Calculated properties

At the PET-OMAD-S (machine-learned potential) level, NiCu3Ag2 (P-3m1) (+2% uniaxial strain along [0001], other dimensions held) shows a strain-induced change in total energy of 3.595 meV/atom and a stress along the uniaxial loading direction (positive for tension) of 4.298 GPa.